Task: estimate the LAK ΔSCF on r2SCAN geometries result for an O atom (neighbours Ga at 1.90 Å (which has 3 O), Ga at 1.90 Å (5 O), Ga at 1.91 Å (4 O); H at 2.21 Å; 1.67 Å from the defect) at an O vacancy holding one H (charge -1; as H on metal; the missing O was bonded to 3 Ga; nearest metals Ga at 1.8 Å, Ga at 1.9 Å, Ga at 2.3 Å, Zn at 3.1 Å and Zn at 3.2 Å) in a-Ga-Zn-O (cation ratio Ga:Zn = 1:1) (remark: not checked against measurements; a learned potential made the glass; metals trap two of the electrons, and in HSE06 such forms are almost never as stable as charge +1; without the cell's charged background, about 0.2 eV higher per unit of positive charge).
Answer: ΔE$_B$(O 1s) with respect to the pristine-film O average -0.18 eV

Task: estimate the r2SCAN ΔSCF result for an O atom (of a hydroxyl; neighbours In at 2.15 Å (which has 6 O), In at 2.24 Å (6 O), In at 2.39 Å (5 O); H at 0.981 Å; 0.98 Å from the defect) at interstitial H (charge +1; as a hydroxyl; nearest metals Ga at 2.6 Å, In at 2.6 Å, Ga at 2.7 Å, In at 2.8 Å and In at 3.0 Å) in amorphous In-Ga-Zn-O (In:Ga:Zn = 2:3:1) (remark: a learned potential made the glass; without the cell's charged background, about 0.2 eV higher per unit of positive charge).
Answer: ΔE$_B$(O 1s) with respect to the pristine-film O average 1.42 eV

Task: estimate the r2SCAN ΔSCF result for an O atom (neighbours Zn at 1.92 Å (which has 4 O), In at 2.09 Å (4 O), In at 2.45 Å (6 O), In at 2.48 Å (5 O); 2.73 Å from the defect) at an O vacancy (charge +2; the missing O was bonded to 2 In and 1 Zn; nearest metals In at 2.2 Å, Zn at 2.3 Å, In at 2.4 Å, Ga at 3.2 Å and In at 3.5 Å) in a-InGaZnO$_4$ (low density, 4.75 g/cc) (remark: not checked against measurements; a learned potential made the glass; includes a lasting rearrangement of the glass; without the cell's charged background, about 0.2 eV higher per unit of positive charge).
Answer: ΔE$_B$(O 1s) with respect to the pristine-film O average 0.02 eV

Q: What does PBEsol ΔSCF on HSE06 geometries give for an O atom (bonded to 2 Si at 1.61 to 1.65 Å with an angle of 137°; 2.3 Å from the defect's centre; 0.3 Å into the amorphous SiO2 from the interface) at an O vacancy with added H (charge -1; 1.1 Å into the Si from the interface) in a stack of SiO$_2$-covered Si(001) (model #2) (remark: atoms' shifts narrowly missed their lab check; one small model of the interface; the passivant doesn't stay bonded at the defect)?
A: The change in the same atom's O 1s binding energy on introducing the defect is -0.36 eV, the contribution of initial-state effects to the oxygen 1s XPS shift compared with the same atom without the defect is -0.18 eV and the contribution of final-state screening to the oxygen 1s XPS shift compared with the same atom without the defect is -0.18 eV.

Task: estimate the LAK ΔSCF on r2SCAN geometries result for a hydroxyl's O at interstitial H (charge -1; with two electrons trapped on metals) in amorphous In-Ga-Zn-O (In:Ga:Zn = 1:1:4) (remark: a learned potential made the glass; without the cell's charged background, about 0.2 eV higher per unit of positive charge; most sites may ionize in a larger cell; some sites aren't minima in HSE06; some sites include a lasting rearrangement of the glass; most sites are probably less stable than at charge +1).
Answer: O 1s XPS binding-energy shift from the element's mean in the defect-free film (16-site average) 1.09 eV, shift in O 1s core-electron binding energy (ΔCEBE) from the O average of the film without defects, minimum of 16 sites 0.35 eV and E$_b$(O 1s, highest of 16 sites) − E$_b$(O 1s, defect-free film mean) 2.43 eV

Q: What does PBEsol ΔSCF on HSE06+D3(BJ) geometries give for an O atom (bonded to 2 Hf at 1.89 to 2.07 Å with an angle of 144°; 0.0 Å from the defect's centre; 2.0 Å into the amorphous HfO2 from the interface) at an O dangling bond (backed by one Hf) (charge -1; 2.0 Å into the amorphous HfO2 from the interface) in a stack of a-HfO$_2$ on monolayer MoS$_2$ (remark: atoms' shifts narrowly missed their lab check; one small model of the interface)?
A: The change in the same atom's O 1s binding energy on introducing the defect is -1.36 eV, the contribution of initial-state effects to the oxygen 1s XPS shift compared with the same atom without the defect is -0.71 eV and the contribution of final-state screening to the oxygen 1s XPS shift compared with the same atom without the defect is -0.65 eV.

Task: estimate the PBEsol ΔSCF on r2SCAN geometries result for a Be vacancy defect complexed with H at an interstitial site in α-beryllium monoxide (charge -1, atom: O with 3 Be at 1.56 to 1.57 Å, 1.8 Å from the defect) (remark: such values missed their lab check).
Answer: O 1s core-electron binding energy shift (ΔCEBE) relative to the pristine lattice -1.95 eV

Q: What does r2SCAN ΔSCF give for an O atom (neighbours Ga at 1.81 Å (which has 4 O), Ga at 1.85 Å (4 O), Ga at 2.17 Å (4 O); 2.59 Å from the defect) at an O vacancy holding one H (charge -1; as H on metal; the missing O was bonded to 3 Ga; nearest metals Ga at 1.4 Å, Ga at 1.6 Å, Ga at 2.2 Å, Ga at 3.4 Å and Zn at 3.4 Å) in a-Ga-Zn-O (cation ratio Ga:Zn = 2:1) (remark: not checked against measurements; a learned potential made the glass; metals trap two of the electrons, and in HSE06 such forms are almost never as stable as charge +1; without the cell's charged background, about 0.2 eV higher per unit of positive charge)?
A: The ΔE$_B$(O 1s) with respect to the pristine-film O average is -0.20 eV.